Calculated properties

With GW (G₀W₀@r²SCAN), we obtain for Sr6Cu3N5 [P42mc] a computed least direct gap of 1.57 eV, a computed band gap with spin-orbit coupling of 1.44 eV and a computed least direct gap with spin-orbit coupling of 1.57 eV.